First-principles data

| compound | symmetry | system | functional | result |
|---|---|---|---|---|
| carbon (C) | Fd3̄m, no. 227 | uniaxial strain ⊥ (110), zero transverse strain | r²SCAN | lowest vibrational frequency of a small supercell strained 12% in tension (rigid translations removed, imaginary shown as negative) 17.20 THz; lowest vibrational frequency of a small supercell strained 18% in tension (rigid translations removed, imaginary shown as negative) 13.17 THz |
| iridium (Ir) | Fm3̄m, no. 225 | under [100] uniaxial compressive stress | r²SCAN | minimum phonon frequency over q-points commensurate with a small supercell at a compressive strain of 8% (excluding acoustic modes at Γ, imaginary given as negative) 1.63 THz |
| molybdenum disilicide (MoSi₂) | I4/mmm, no. 139 | C11b phase, hydrostatic tensile loading | r²SCAN | lowest vibrational frequency of a small supercell at 10% average linear strain (rigid translations removed, imaginary shown as negative) 1.31 THz |
| nickel monoaluminide (NiAl) | Pm3̄m, no. 221 | uniaxial tension along [111] superimposed on a constant hydrostatic pressure of 4 GPa, other stress components relaxed, stress and strain relative to the hydrostatic state | r²SCAN | lowest vibrational frequency of a small supercell strained 12.5% in tension (rigid translations removed, imaginary shown as negative) 0.94 THz |